ωB97M-V/SMD//B3LYP-D4 with no outer waters run on [MoO2(C3H2O4)(C3H3O4)(OH)]²⁻ in aqueous solution, distorted octahedral, singlet, ligand bound by 3 carboxyl O, protonated at carboxyl O; ligand, in any protonation state: malonate finished: intrinsic atomic orbital charge on Mo = 1.85 e, intrinsic atomic orbital charge on the C3H3O4 ligand = -0.75 e, intrinsic atomic orbital charge on the C3H2O4 ligand = -1.39 e, mean intrinsic atomic orbital charge per oxo ligand = -0.64 e, intrinsic atomic orbital charge on the hydroxide ligand = -0.44 e, intrinsic atomic orbital charge on the most positive H = 0.395 e